Simulation summary

PBE run on Al4P3N (P-43m) finished: lowest Γ-point phonon frequency excluding acoustic modes (imaginary reported as negative) = 154.6 cm⁻¹, signed birefringence (n_ε − n_ω) = 0.000
r2SCAN run on WTaS3Se (P3m1), using the WReS3Se cell parameters finished: density of states N(E) averaged over approximately E_F ± 0.2 eV = 0.469 states/eV per atom